strained cells' stresses (r²SCAN+rVV10) predicts that MgGeAs$_{2}$ (I$\bar{4}$2d) (temperature: 900, carriers: electrons, doping: 19) has a P-wave modulus (AMSET input) of 100 GPa.
strained cells' stresses (r²SCAN) gives MgCdSe2 (P-4m2) a P-wave modulus (AMSET input) of 72 GPa.
strained cells' stresses (r²SCAN+rVV10) predicts that Li2ZnGeTe4 (I-4) has a P-wave modulus (AMSET input) of 48 GPa.
strained cells' stresses (r²SCAN+rVV10) predicts that antiperovskite Sr3SbN (Pm-3m) has a P-wave modulus (AMSET input) of 109 GPa.
strained cells' stresses (r²SCAN+rVV10) predicts that ZnCd$_{2}$Hg$_{2}$Te$_{5}$ (I$\bar{4}$m2) has a P-wave modulus (AMSET input) of 65 GPa.
strained cells' stresses (r²SCAN+rVV10) gives Sc$_{3}$YS$_{6}$ (P2$_{1}$/m) a P-wave modulus (AMSET input) of 145 GPa.
strained cells' stresses (r²SCAN+rVV10) gives ordered SrSe$_{0.5}$S$_{0.5}$ (R$\bar{3}$m) a P-wave modulus (AMSET input) of 95 GPa.
strained cells' stresses (r²SCAN+rVV10) gives AlCdSbSe (Pmn2$_{1}$) (temperature: 600, bands: hse06, carriers: holes, doping: 19) a P-wave modulus (AMSET input) of 83 GPa.
strained cells' stresses (r²SCAN) gives AgCuHgSiTe4 (I-4) a P-wave modulus (AMSET input) of 73 GPa.
strained cells' stresses (r²SCAN) predicts that Li$_{2}$SiSe$_{3}$ (Cmc2$_{1}$) has a P-wave modulus (AMSET input) of 52 GPa.
strained cells' stresses (r²SCAN+rVV10) gives ordered Cd$_{0.5}$Zn$_{0.5}$Te (I$\bar{4}$2d) a P-wave modulus (AMSET input) of 72 GPa.
strained cells' stresses (r²SCAN+rVV10) predicts that ZrI2 (R3m) has a P-wave modulus (AMSET input) of 56 GPa.
strained cells' stresses (r²SCAN) gives La$_{2}$SrO$_{4}$ (Fd$\bar{3}$m) a P-wave modulus (AMSET input) of 138 GPa.
strained cells' stresses (r²SCAN) predicts that MgPb$_{2}$O$_{3}$ (Pnma) has a P-wave modulus (AMSET input) of 53 GPa.
strained cells' stresses (r²SCAN) predicts that HgCd2S3 (Cc) (temperature: 300, bands: hse06, carriers: electrons, doping: 18) has a P-wave modulus (AMSET input) of 81 GPa.
strained cells' stresses (r²SCAN+rVV10) predicts that HgMgSeS (P3m1) (temperature: 900, bands: hse06, carriers: electrons, doping: 19) has a P-wave modulus (AMSET input) of 76 GPa.
strained cells' stresses (r²SCAN+rVV10) predicts that Sr3ThSe7 (Imm2) has a P-wave modulus (AMSET input) of 79 GPa.
strained cells' stresses (r²SCAN) gives kesterite SnBeCu$_{2}$S$_{4}$ (temperature: 600, bands: hse06, carriers: holes, doping: 19) a P-wave modulus (AMSET input) of 133 GPa.
strained cells' stresses (r²SCAN+rVV10) gives Th2Se5 (Pbcn) (temperature: 600, carriers: holes, doping: 19) a P-wave modulus (AMSET input) of 150 GPa.
strained cells' stresses (r²SCAN) gives Ca$_{2}$P$_{2}$Se$_{6}$ (P2$_{1}$/c) (temperature: 300, bands: hse06, carriers: electrons, doping: 19) a P-wave modulus (AMSET input) of 57 GPa.
strained cells' stresses (r²SCAN) predicts that B1 CaPo has a P-wave modulus (AMSET input) of 66 GPa.
strained cells' stresses (r²SCAN+rVV10) gives Sr3Ga2As4 (C2/c) a P-wave modulus (AMSET input) of 88 GPa.
strained cells' stresses (r²SCAN) gives Cu2MgBr4 (I-42m) a P-wave modulus (AMSET input) of 35 GPa.
strained cells' stresses (r²SCAN) gives Zn$_{2}$Ge$_{3}$O$_{8}$ (P4$_{3}$32) a P-wave modulus (AMSET input) of 251 GPa.
strained cells' stresses (r²SCAN) gives Sr$_{3}$P$_{4}$ (Fdd2) a P-wave modulus (AMSET input) of 84 GPa.
strained cells' stresses (r²SCAN) predicts that Sr3AsP2 (P-62m) (temperature: 600, bands: hse06, carriers: holes, doping: 19) has a P-wave modulus (AMSET input) of 82 GPa.
strained cells' stresses (r²SCAN) predicts that Cd$_{3}$Mg$_{2}$TeS$_{4}$ (Cmc2$_{1}$) (temperature: 900, bands: hse06, carriers: electrons, doping: 19) has a P-wave modulus (AMSET input) of 78 GPa.
strained cells' stresses (r²SCAN) gives ZnLiCsS$_{2}$ (I$\bar{4}$m2) a P-wave modulus (AMSET input) of 64 GPa.
strained cells' stresses (r²SCAN) predicts that GaInZn$_{2}$O$_{5}$ (P6$_{3}$/mmc) has a P-wave modulus (AMSET input) of 248 GPa.
strained cells' stresses (r²SCAN+rVV10) predicts that Ce3Pt3Sb4 (I-43d) (temperature: 600, carriers: electrons, doping: 19) has a P-wave modulus (AMSET input) of 177 GPa.
strained cells' stresses (r²SCAN) gives Sn$_{2}$Cd$_{2}$SbP$_{3}$ (C2) a P-wave modulus (AMSET input) of 95 GPa.
strained cells' stresses (r²SCAN+rVV10) predicts that Cu2MgSiTe4 (I-42m) has a P-wave modulus (AMSET input) of 85 GPa.